Computed values

[r²SCAN] Cd3InO4 (No. 121): phonon-limited resistivity at 300 K along the most conductive direction (r2SCAN, with any spin-orbit correction) = 17.33 μΩ cm
[r²SCAN] Er2PdGa3 (Cm): phonon-limited resistivity at 300 K along the most conductive direction (r2SCAN, with any spin-orbit correction) = 33.68 μΩ cm
[r²SCAN] Nb2VC2 (No. 12): phonon-limited resistivity at 300 K along the most conductive direction (r2SCAN, with any spin-orbit correction) = 21.25 μΩ cm
[r²SCAN] TiNb5C5 (No. 12): phonon-limited resistivity at 300 K along the most conductive direction (r2SCAN, with any spin-orbit correction) = 34.01 μΩ cm
[r²SCAN] Ba2RhZn (P63/mmc): phonon-limited resistivity at 300 K along the most conductive direction (r2SCAN, with any spin-orbit correction) = 51.57 μΩ cm
[r²SCAN] In3Se2 (No. 166): phonon-limited resistivity at 300 K along the most conductive direction (r2SCAN, with any spin-orbit correction) = 41.48 μΩ cm
[r²SCAN] δ′-dititanium nitride: phonon-limited resistivity at 300 K along the most conductive direction (r2SCAN, with any spin-orbit correction) = 35.32 μΩ cm
[r²SCAN] La2Pd15Cd2 (No. 166), spin-orbit: if heavy: phonon-limited resistivity at 300 K along the most conductive direction (r2SCAN, with any spin-orbit correction) = 59.52 μΩ cm, resistivity along the most resistive direction divided by that along the least resistive (r²SCAN, any spin-orbit correction included) = 1.69, phonon-limited resistivity at 77 K from the Ziman formula (r2SCAN, including any spin-orbit correction) = 15.29 μΩ cm, d ln ρe-ph/dT at T = 300 K (r2SCAN, SOC-corrected where applicable) = 0.342 % per K, r2SCAN Drude scattering time τ of electrons at 300 K, including any SOC correction = 8.3 fs, plasma frequency ωp (r²SCAN, with any spin-orbit correction) = 2.93 eV
[r²SCAN] Zr3CuO (Cmcm): phonon-limited resistivity at 300 K along the most conductive direction (r2SCAN, with any spin-orbit correction) = 50.37 μΩ cm
[r²SCAN] cubic perovskite ScRh3B: phonon-limited resistivity at 300 K along the most conductive direction (r2SCAN, with any spin-orbit correction) = 27.97 μΩ cm
[r²SCAN] YNi2Ge3 (No. 139): phonon-limited resistivity at 300 K along the most conductive direction (r2SCAN, with any spin-orbit correction) = 26.95 μΩ cm
[r²SCAN] titanium aluminum carbide 312 (No. 194), spin-orbit: if heavy: phonon-limited resistivity at 300 K along the most conductive direction (r2SCAN, with any spin-orbit correction) = 12.36 μΩ cm, resistivity along the most resistive direction divided by that along the least resistive (r²SCAN, any spin-orbit correction included) = 5.21, phonon-limited resistivity at 77 K from the Ziman formula (r2SCAN, including any spin-orbit correction) = 1.03 μΩ cm, d ln ρe-ph/dT at T = 300 K (r2SCAN, SOC-corrected where applicable) = 0.457 % per K, electron momentum relaxation time at 300 K (Drude model) = 26.6 fs, Drude plasma frequency calculated with r2SCAN = 3.29 eV
[r²SCAN] Ni4Zn3Si (P4/mmm): phonon-limited resistivity at 300 K along the most conductive direction (r2SCAN, with any spin-orbit correction) = 7.09 μΩ cm
[r²SCAN] TbPdAl (P-62m): phonon-limited resistivity at 300 K along the most conductive direction (r2SCAN, with any spin-orbit correction) = 22.80 μΩ cm
[r²SCAN] Sr2Ni5Zn5 (Cmmm), spin-orbit: if heavy: phonon-limited resistivity at 300 K along the most conductive direction (r2SCAN, with any spin-orbit correction) = 14.95 μΩ cm, resistivity along the most resistive direction divided by that along the least resistive (r²SCAN, any spin-orbit correction included) = 1.68, phonon-limited resistivity at 77 K from the Ziman formula (r2SCAN, including any spin-orbit correction) = 3.58 μΩ cm, d ln ρe-ph/dT at T = 300 K (r2SCAN, SOC-corrected where applicable) = 0.354 % per K, r2SCAN Drude scattering time τ of electrons at 300 K, including any SOC correction = 15.8 fs, plasma frequency ωp (r²SCAN, with any spin-orbit correction) = 3.89 eV
[r²SCAN] Sc2AsSe (No. 166), spin-orbit: if heavy: phonon-limited resistivity at 300 K along the most conductive direction (r2SCAN, with any spin-orbit correction) = 17.68 μΩ cm, resistivity along the most resistive direction divided by that along the least resistive (r²SCAN, any spin-orbit correction included) = 1.25, phonon-limited resistivity at 77 K from the Ziman formula (r2SCAN, including any spin-orbit correction) = 2.24 μΩ cm, d ln ρe-ph/dT at T = 300 K (r2SCAN, SOC-corrected where applicable) = 0.377 % per K, r2SCAN Drude scattering time τ of electrons at 300 K, including any SOC correction = 12.4 fs, plasma frequency ωp (r²SCAN, with any spin-orbit correction) = 4.57 eV
[r²SCAN] ScAlGe (No. 63): phonon-limited resistivity at 300 K along the most conductive direction (r2SCAN, with any spin-orbit correction) = 16.05 μΩ cm
[r²SCAN] TiMoNi6 (No. 25): phonon-limited resistivity at 300 K along the most conductive direction (r2SCAN, with any spin-orbit correction) = 23.13 μΩ cm
[r²SCAN] LaRu2C2 (No. 70): phonon-limited resistivity at 300 K along the most conductive direction (r2SCAN, with any spin-orbit correction) = 52.17 μΩ cm
[r²SCAN] Cs2AgCd (No. 160): phonon-limited resistivity at 300 K along the most conductive direction (r2SCAN, with any spin-orbit correction) = 25.83 μΩ cm
[r²SCAN] La3CS2 (Fddd): phonon-limited resistivity at 300 K along the most conductive direction (r2SCAN, with any spin-orbit correction) = 46.94 μΩ cm
[r²SCAN] Sc3Mg2Tc (Cmmm): phonon-limited resistivity at 300 K along the most conductive direction (r2SCAN, with any spin-orbit correction) = 39.62 μΩ cm
[r²SCAN] ZrNb3 (No. 71): phonon-limited resistivity at 300 K along the most conductive direction (r2SCAN, with any spin-orbit correction) = 37.91 μΩ cm
[r²SCAN] Li3CaGa2 (Cmcm), spin-orbit: if heavy: phonon-limited resistivity at 300 K along the most conductive direction (r2SCAN, with any spin-orbit correction) = 27.30 μΩ cm, resistivity along the most resistive direction divided by that along the least resistive (r²SCAN, any spin-orbit correction included) = 4.35, phonon-limited resistivity at 77 K from the Ziman formula (r2SCAN, including any spin-orbit correction) = 7.15 μΩ cm, d ln ρe-ph/dT at T = 300 K (r2SCAN, SOC-corrected where applicable) = 0.364 % per K, r2SCAN Drude scattering time τ of electrons at 300 K, including any SOC correction = 7.7 fs, plasma frequency ωp (r²SCAN, with any spin-orbit correction) = 3.91 eV
[r²SCAN] Pd5P2 (C2/c): phonon-limited resistivity at 300 K along the most conductive direction (r2SCAN, with any spin-orbit correction) = 69.32 μΩ cm
[r²SCAN] Sc2PS (No. 166): phonon-limited resistivity at 300 K along the most conductive direction (r2SCAN, with any spin-orbit correction) = 14.05 μΩ cm
[r²SCAN] Sc3Pd4Ge4 (No. 71), spin-orbit: if heavy: phonon-limited resistivity at 300 K along the most conductive direction (r2SCAN, with any spin-orbit correction) = 46.79 μΩ cm, resistivity along the most resistive direction divided by that along the least resistive (r²SCAN, any spin-orbit correction included) = 2.33, Ziman resistivity ρe-ph at T = 77 K = 11.31 μΩ cm, d ln ρe-ph/dT at T = 300 K (r2SCAN, SOC-corrected where applicable) = 0.357 % per K, r2SCAN Drude scattering time τ of electrons at 300 K, including any SOC correction = 8.4 fs, plasma frequency ωp (r²SCAN, with any spin-orbit correction) = 2.96 eV
[r²SCAN] alpha-Ti (P63/mmc): phonon-limited resistivity at 300 K along the most conductive direction (r2SCAN, with any spin-orbit correction) = 45.58 μΩ cm, electron–phonon resistivity ρe-ph at 300 K times mass density = 215.3 μΩ cm g/cm³
[r²SCAN] β-ZrSi (Cmcm): phonon-limited resistivity at 300 K along the most conductive direction (r2SCAN, with any spin-orbit correction) = 11.42 μΩ cm
[r²SCAN] Ca2Pd2Ge (No. 43): phonon-limited resistivity at 300 K along the most conductive direction (r2SCAN, with any spin-orbit correction) = 49.68 μΩ cm
[r²SCAN] cobalt digermanide (No. 64): phonon-limited resistivity at 300 K along the most conductive direction (r2SCAN, with any spin-orbit correction) = 12.64 μΩ cm
[r²SCAN] γ-molybdenum monocarbide: phonon-limited resistivity at 300 K along the most conductive direction (r2SCAN, with any spin-orbit correction) = 7.78 μΩ cm